ZrSiO4 (I41/amd), interstitial Co by r²SCAN (remark: a lower state may be missing) => μ_Co in the PAW sphere at defect charge state q = 0 1.24 Bohr magnetons